First-principles data

crystal  space group  system  functional  result
CaPd₂P₂  I4/mmm, no. 139  +3% biaxial strain in the (001) plane, other dimensions held  PET-OMat-S (machine-learned potential)  strain energy 20.00 meV/atom; average in-plane stress (tensile positive) 5.897 GPa
Mn₂ZrTiO₆  R3, no. 146  +0.75% biaxial strain in the (0001) plane  rigid-ion Morse (force field)  strain energy 1.395 meV/atom; average in-plane stress (tensile positive) 2.503 GPa
TlCl  Fm3̄m, no. 225  +2.25% uniaxial strain along [001], other dimensions held  PET-OMAD-S (machine-learned potential)  strain energy 2.268 meV/atom; uniaxial stress σ (positive in tension) 0.965 GPa
SnSi5C6  P3m1  -1.5% uniaxial strain along [0001]  r²SCAN+D3(BJ)-ATM  strain energy 4.151 meV/atom; uniaxial stress σ (positive in tension) -8.005 GPa
In₂GaAs₃  I4̄m2, no. 119  +3% biaxial strain in the (001) plane  PET-OMAD-S (machine-learned potential)  strain energy 9.816 meV/atom; average in-plane stress (tensile positive) 1.959 GPa
anti-CdCl2-type Cs₂O  -  +2.4% biaxial strain in the (0001) plane, other dimensions held  PBEsol+D3(BJ)  strain energy 3.762 meV/atom; average in-plane stress (tensile positive) 0.891 GPa
Hf₂SnSiO₈  Cmm2, no. 35  +1.5% biaxial strain in the (010) plane  MACE-MPA-0 (machine-learned potential)  strain energy 7.666 meV/atom; average in-plane stress (tensile positive) 7.030 GPa
Ta2NbN3  Cm  -2.4% biaxial strain in the (001) plane  DFT-LDA  strain energy 31.94 meV/atom; average in-plane stress (tensile positive) -21.24 GPa